AlN(11-20) surface, t_film = 4.7 Å / PBE / E_surf 2.31 J/m^2
CdInAlO4 (space group R3m) / PBEsol / conduction-band effective mass 0.22 m_e